Calculated properties

Formula; Case; Method; Remark; Result
F-containing amorphous SiO2 (restructured, HF uptake of 4.1 molecules nm⁻²); removal of one surface atom as H2O(g), 1.45 nm² cell; RPBE//r2SCAN+rVV10; "not checked against measurements; a rebuilt layer, which a real surface needn't reach; an upper bound; one patch of a glass that a learned potential made"; E_rem, lowest value among the sites found, any ligands sourced from the surface 0.41 eV
gaseous As(NEtMe)2(OH)⁺; doublet, cation of: bis(ethylmethylamino)(hydroxy)arsine; ωB97X-D3(BJ); -; vibrational zero-point energy 6.435 eV
amorphous GaZnO_x (Ga/Zn = 1/5); O atom (neighbours Zn at 1.91 Å (which has 4 O), Zn at 1.97 Å (4 O), Zn at 1.99 Å (4 O), Zn at 2.05 Å (5 O)), defect-free, quenched sample 1, 1 eV broadening, energy scale calibrated to ZnO's measured peak; r2SCAN with half a core hole; "not checked against measurements; a learned potential made the glass"; "peak absorption cross section at the oxygen K edge (1st peak out of 2) 0.84 Mb; O K-edge absorption cross section at the 2nd of 2 peaks 1.34 Mb"
AlN(10-10), with one OH on each top Al and one H on each top N; "C atom (bonded to 3 H and N; one of 8 alike) of intact adsorbed Hf(NMe2)4, coverage 1.08 per nm²"; r2SCAN ΔSCF on r2SCAN+rVV10 geometries; "not checked against measurements; the surface is metastable, as it has a lower form; at best metastable, as a reacted form is lower"; "core-level C 1s binding-energy shift relative to C bonded to 3 H and N in gaseous Hf(NMe2)4, a mean over 8 such atoms -0.96 eV; initial-state C 1s binding energy shift vs. C bonded to 3 H and N in gas-phase Hf(NMe2)4, mean of 8 such atoms -0.08 eV; C 1s core-level shift, final-state (screening) term, referenced to the average over 8 C bound to 3 H and N in gaseous TDMAH -0.88 eV"